DFT results

Task: estimate the r²SCAN+rVV10 shifted to the HSE06 gap result for Ru(HF2)F3 in C2/c.
Answer: nb(589 nm) 1.60, principal refractive index at 589 nm (11° from a) 1.80 and refractive index n for 589 nm light polarised at 39° to the c axis 1.87